Simulation summary

BiGeScTe₄, freestanding sheet, under an in-plane biaxial strain of +0.5% by GLLB-SC -> mh* (harmonic average over directions) 0.498 m_0
Al₃Ca₂MgPd₄ in P4̄m2 by TPSS -> calculated Eg 0.00 eV
CrO₆RuTl in P312 by PBEsol (remark: doubtful) -> volume per atom 11.7 Å^3/atom
CrNa₃O₈ in I4̄2m by PBEsol -> maximum atom-resolved spin moment 1.084 μB, MAE per atom (> 0 for easy axis) 0.002 meV/atom, MAE density (easy axis if positive) 0.024 MJ/m³, μ_orb of the most magnetic element -0.027 μB
Cu₁₅Pd in P6̄m2 by EAM (force field) -> Voigt–Reuss–Hill shear modulus 39.19 GPa, polycrystalline Young's modulus (Hill) 107.3 GPa, C11 202.3 GPa, C12 123.9 GPa, C13 79.81 GPa, C33 256.9 GPa
CdCsLuTe₃ in Cmcm by HSE06@PBE -> calculated Eg 2.26 eV
CdClS₂Sb in C2/m by HSE12 -> shear sound speed (polycrystalline) 1.961 km/s, θD from the mean sound velocity 222.5 K
Ni, under uniaxial strain of +1.5% in the [111] direction by LDA -> D(E) averaged from about 0.2 eV below to about 0.2 eV above EF 1.772 states/eV per atom, mean magnitude of the group velocity on the Fermi surface 2.697 10⁵ m/s, spin polarization P close to the Fermi level -79.18 %, maximum atom-resolved spin moment 0.606 μB [measured: unstrained Ni (fcc, Fm-3m): ordered moment = 0.6 μB (for Ni, 0 K, neutron diffraction)]